DFT results

Compound & Space group & System & Method & Remark & Result \\
\hline
Cu2CoSiO5 & C2/m & (11-1) surface, ending in half a plane of Cu over Cu and O, from the bulk band edges & HSE & - & ionization energy 7.0 eV \\
beta-CaB$_4$O$_7$ & - & point defect $\mathrm{Li_{Ca}}$, defect formation energy minimized over growth conditions & r2SCAN with HSE06 band edges & further charges may be stable & formation energy with Fermi level in mid gap -0.90 eV \\
ZnFe$_2$(AsO$_4$)$_2$(OH)$_2$ & P2$_1$/c, #14 & (011) facet, top layer O, then a half layer of Zn and OH, from the bulk band edges & r2SCAN+U & - & electron affinity 5.0 eV \\
La$_6$FeCoIn$_2$ & I4mm, #107 & (110) facet, top layer La$_2$In$_2$, then La$_4$FeCo and, on the other side, top layer La$_4$FeCo, then La$_2$In$_2$ & r²SCAN & - & mean surface energy 0.74 J/m²; mean tensile surface stress averaged over directions 0.7 N/m \\
SnGe$_2$Si & I$\bar{4}$2d, #122 & (110) facet, top layer Ge, then SnSi, from the bulk band edges & r²SCAN & - & electron affinity 4.0 eV \\
Sr$_2$PdCuGa$_4$ & Amm2, #38 & (100) facet, top layer Ga, then SrPd & r²SCAN & - & work function 3.8 eV \\
ilmenite-type LiNbO$_3$ & - & point defect $\mathrm{Cl_{O}}$ & r2SCAN with HSE06 band edges & - & zero phonon line (hole capture at charge 0) 3.99 eV; relaxation energy (hole capture at charge 0) 1.17 eV; mean phonon energy (hole capture at charge 0) 63 meV; lower bound on the Huang Rhys factor (hole capture at charge 0) 18.7; classical barrier to nonradiative capture (hole capture at charge 0) 1.69 eV; emission peak if radiative (hole capture at charge 0) 2.82 eV \\
VO & Pmmn & (101) surface, ending in VO over VO, from the bulk band edges & r2SCAN+U & - & electron affinity -0.1 eV \\
alpha-quartz SiO$_2$ & P3$_2$21, #154 & $\mathrm{Mg_{Si}}$-$\mathrm{Mg_{Si}}$ & HSE & Mg_Si–Mg_Si can rearrange into a lower defect & net spin moment (charge 0) 0 μB; net spin moment (charge -1) 1 μB; net spin moment (charge -2) 0 μB \\
KHTeOF$_4$ & P2$_1$, #4 & (001) facet, top layer O, then HF & r²SCAN & - & outer atoms move out from slab middle (O) 0.01 Å \\
6H-SiC & - & point defect $\mathrm{P_{Si}}$, 2b position, (x, y, z) = (1/3, 2/3, 0.83), growth chemical potentials giving the defect its lowest E$_{form}$ & r2SCAN with HSE06 band edges & further charges may be stable & formation energy with Fermi level in mid gap 0.04 eV \\
K$_2$Ag$_4$S$_3$ & C2/m, #12 & point defect $\mathrm{Ag_{i}}$ & r2SCAN with HSE06 band edges & - & transition level above valence band (+1/0) 0.86 eV; transition level below conduction band (+1/0) 0.02 eV \\
In$_3$AlAs$_4$ & P$\bar{4}$3m, #215 & point defect $\mathrm{Si_{Al}}$, defect formation energy minimized over growth conditions & r2SCAN+rVV10 with HSE06 band edges & further charges may be stable & formation energy with Fermi level in mid gap 0.15 eV \\
Nd3Ni2Sn7 & Cmmm & (151) surface, ending in Ni over NdSn3 & r²SCAN & - & work function 3.9 eV \\
Ni3Pt & I4/mmm & (112) surface, ending in Ni3Pt over Ni3Pt & r²SCAN & - & surface energy 1.9 J/m2 \\
CrGa$_4$ & Im$\bar{3}$m, #229 & - & r²SCAN & - & volume 18 Å³/atom \\
GaN & - & $\mathrm{Be_{Ga}}$-$\mathrm{P_{N}}$ & r²SCAN & Be_Ga–P_N can rearrange into a lower defect & transition level above valence band (+1/0) 0.07 eV; transition level above valence band (0/-1) 0.72 eV \\
kiddcreekite (Cu$_{6}$S$_{8}$SnW) & - & samarium substitutional on copper, under the most favorable growth conditions for the defect & r2SCAN with HSE06 band edges & further charges may be stable & formation energy with Fermi level at valence band top (charge +2) 0.82 eV; formation energy with Fermi level at valence band top (charge +1) 1.77 eV; formation energy with Fermi level at valence band top (charge 0) 3.08 eV \\
ZnSb2O6 & P42/mnm & Li on Zn's site, in the growth that favours it most & r2SCAN with HSE06 band edges & further charges may be stable & formation energy with Fermi level at valence band top (charge 0) 2.18 eV; formation energy with Fermi level at valence band top (charge -1) 2.75 eV \\
CdZnSe2 & Cm & (11-3) surface, ending in CdZnSe2 over CdZnSe2, from the bulk band edges & r2SCAN+rVV10 & - & ionization energy 5.9 eV \\
defect chalcopyrite ZnGa$_2$Se$_4$ & - & point defect $\mathrm{Mg_{Ga}}$, Wyckoff 2c, x = 0, y = 0.5, z = 0.25, in the chemical potential limit that most favors the defect & r2SCAN with HSE06 band edges & further charges may be stable & formation energy with Fermi level in mid gap 0.37 eV \\
Sc6Zr2N & C2/c & (010) surface, ending in 4 Sc over Sc2Zr2N & r²SCAN & - & work function 3.2 eV \\
Ti$_4$Fe$_5$Al & P4/mmm, #123 & (101) facet, top layer TiFe, then TiFe and FeAl & r²SCAN & - & outer atoms move out from slab middle (Ti) -0.07 Å; outer atoms move out from slab middle (Fe) -0.18 Å \\
Ba$_2$ScO$_3$F & I4mm, #107 & point defect $\mathrm{Cr_{Sc}}$ & r2SCAN with HSE06 band edges & - & transition level above valence band (0/-1) 4.42 eV; transition level below conduction band (0/-1) 0.62 eV \\